Computed values

amorphous InGaZnO4 of low density (5.53 g/cm³), O atom (bonded to 1 In, 1 Ga and 2 Zn; 2.51 Å from the defect) at an O vacancy holding one H (charge +1; as H on metal; the missing O was bonded to 2 In, 1 Ga and 1 Zn; nearest metals Ga at 1.7 Å, Zn at 2.0 Å, In at 2.6 Å, In at 2.9 Å and Ga at 3.2 Å); LAK on r²SCAN geometries (remark: such values missed their lab check; a learned potential made the glass); ¹⁷O quadrupole coupling constant (C_Q) -3.24 MHz